Relaxed structures from a DFT study of the aqueous equilibrium [Au(C2H3O2)(H2O)] ⇌ [Au(C2H3O2)(OH)]⁻ + H⁺; ligand, in any protonation state: acetate

They can include metastable forms and fragments. Learned potentials proposed many of the starting structures.

A dissolved species (1 Au, 2 C, 4 H and 3 O atoms, charge -1, singlet), relaxed in B3LYP-D4 in a continuum of water:
10
pbc="F F F"
Au 0.03 -1.578 -1.537
O 0.498 1.375 -0.444
C -0.018 0.645 0.417
C -0.304 1.158 1.813
O -0.331 -0.599 0.231
H -1.232 0.727 2.213
H 0.523 0.845 2.473
H -0.358 2.255 1.821
O 0.305 -2.671 -3.203
H 0.885 -2.157 -3.785

A dissolved species (1 Au, 2 C, 4 H and 3 O atoms, charge -1, singlet), relaxed in B3LYP-D4 in a continuum of water:
10
pbc="F F F"
Au 0.804 -0.727 1.87
O 0.448 -0.329 -0.111
C -0.495 0.472 -0.5
C -0.611 0.61 -2.004
O -1.265 1.072 0.266
H 0.383 0.728 -2.46
H -1.253 1.459 -2.27
H -1.055 -0.314 -2.411
O 1.191 -1.133 3.803
H 1.855 -1.839 3.817

A dissolved species with 12 outer waters (1 Au, 2 C, 28 H and 15 O atoms, charge -1, singlet), relaxed in B3LYP-D4 in a continuum of water:
46
pbc="F F F"
Au -0.136 -0.029 0.667
O -0.154 0.706 -1.25
C -1.111 1.463 -1.698
C -0.915 1.952 -3.11
O -2.105 1.773 -1.024
H -0.054 2.639 -3.131
H -1.808 2.473 -3.475
H -0.673 1.104 -3.768
O -0.079 -0.773 2.541
H 0.212 -1.708 2.448
O 0.826 -3.391 1.996
H 1.624 -3.601 2.504
H 1.144 -3.265 1.07
O -4.319 3.386 -1.558
H -3.5 2.849 -1.477
H -4.802 3.187 -0.726
O 4.004 -0.348 2.449
H 3.22 -0.04 2.975
H 4.311 -1.146 2.905
O -5.526 2.59 0.886
H -5.324 3.22 1.594
H -4.874 1.851 1.007
O -3.722 0.558 0.947
H -3.29 0.271 1.787
H -3.005 0.893 0.368
O 3.606 -0.92 -0.226
H 2.982 -1.676 -0.294
H 3.69 -0.724 0.737
O -2.598 -0.373 3.306
H -1.641 -0.553 3.071
H -2.564 0.296 4.006
O 1.821 0.545 3.804
H 1.807 0.277 4.735
H 1.075 0.032 3.365
O 0.344 -1.793 -2.582
H 0.079 -0.948 -2.166
H 1.059 -1.522 -3.206
O 2.568 0.933 -1.949
H 2.954 0.316 -1.276
H 1.609 0.937 -1.745
O 2.403 -0.72 -4.116
H 2.559 -0.083 -3.37
H 3.201 -1.268 -4.151
O 1.754 -2.989 -0.587
H 1.2 -2.593 -1.314
H 2.148 -3.788 -0.969
